Crystal  Case  Theory  Remark  Result  experiment
TiN on β-Ga2O3(001)  -  r2SCAN with HSE06 band edges  this method failed its lab check  n-type barrier height 0.36 eV; p-type barrier height 3.82 eV  TiN on Ga2O3 (β): Schottky barrier for electrons 0.98 eV (3e+17 carriers per cm³, n-type, TiN by ALD at 350 C, ideality factor 1.09, I-V)
film of Rh (111) on Si₃N₄ (0001) (β-silicon nitride type)  -  r2SCAN+rVV10 with HSE06 band edges  -  n-type barrier height 4.04 eV  -
I-4 Ni3P(110) on P-3m1 TiSe2(0001)  -  r2SCAN+rVV10  -  separation work 1.06 J/m²; smallest cross-interface atomic separation 2.31 Å; contact potential across the interface -0.63 eV  -
CuGaTe₂ (110)/ZnSnAs₂ (110) interface  -  r2SCAN+rVV10  -  separation work 1.29 J/m²; min. cross-interface atomic distance 2.33 Å; interface dipole potential step -0.10 eV  -
NbAu₂ (11-20)/In₄Se₃ (010) interface  -  r2SCAN+rVV10  -  smallest cross-interface atomic separation 2.60 Å; interface dipole barrier 1.01 eV  -
fluorine interstitial at the Sc₃Si₅(11-20)/Si(001) interface  1.12×10¹⁴ cm⁻²  r2SCAN  another sort of site lies lower; an idealized interface; this method failed its lab check  Schottky barrier height for electrons, φBn 0.16 eV; p-type Schottky barrier height 0.61 eV  -
PbTe (100)/PtS (101) interface  -  r2SCAN+rVV10  -  separation work 0.83 J/m²; smallest cross-interface atomic separation 2.68 Å; interface dipole barrier -0.95 eV  -
Au(001) on Nb-ended NbB2(0001) (aluminium diboride structure)  -  r2SCAN+rVV10  -  ideal work of separation (W_sep) 3.94 J/m²; adhesion energy Wad (capped at twice the metal's surface energy) 2.79 J/m²; equilibrium wetting angle θeq 0 deg; interface spacing 2.17 Å  -
SrMg₂As₂ (10-11)/FeF₂ (101)  -  r2SCAN+rVV10 with HSE06 band edges  -  band offset VBM(SrMg₂As₂) − VBM(FeF₂) 0.78 eV; band offset CBM(SrMg₂As₂) − CBM(FeF₂) -1.07 eV  -
PdSn₃/Ga₂AsSb (001)  -  r2SCAN  -  interface energy per unit area 0.45 J/m²  -
MgAu/InAlAs₂ (110)  -  r2SCAN  -  interface energy per unit area 0.60 J/m²  -
P4/mcc TaTe4(110) on Fm-3m Pt(110)  -  r2SCAN+rVV10  -  separation work 1.87 J/m²; smallest cross-interface atomic separation 2.52 Å; contact potential across the interface -1.52 eV  -
RuAl (110)/MgPdF₆ (01-12) interface  -  r2SCAN+rVV10  this method failed a lab check: work of separation  separation work 3.27 J/m²  -
a-Y₀.₆Ti₀.₄O₁.₇ on top of ML MoS₂  -  r2SCAN with hybrid band edges  a learned potential made the glass; this method failed its lab check  conduction band offset (Y₀.₆Ti₀.₄O₁.₇ relative to MoS₂) 2.565 eV; valence band offset (hole barrier) 0.818 eV  -
interface of CaHfO₃ with LaScO₃ grown on CaHfO₃(001)  -  a dielectric-dependent hybrid + spin-orbit coupling  this method failed a lab check: barrier for electrons  band offset CBM(LaScO₃) − CBM(CaHfO₃) 0.013 eV  -
Ti₅Si₃ (10-10)/Ru₂Si (010) interface  -  r2SCAN+rVV10  -  separation work 5.01 J/m²; smallest cross-interface atomic separation 2.33 Å; contact potential across the interface -1.18 eV  -